Y$_{2}$CBr$_{2}$ (R$\bar{3}$m) was studied in HSE06+D3, where its net spin moment equals 0.00 Bohr magnetons per atom.
Ta$_{2}$H$_{7}$SiAs$_{3}$O$_{18}$ (P1) was studied in DFT (r2SCAN), where its net spin moment equals 0.00 Bohr magnetons per atom.
Within r2SCAN+rVV10, BaSrCu4Ga2 (R-3m) is found to have a net spin moment of 0.00 Bohr magnetons per atom.
NaKTe (P6$_{3}$mc) was studied in DFT (r2SCAN), where its net spin moment equals 0.00 Bohr magnetons per atom.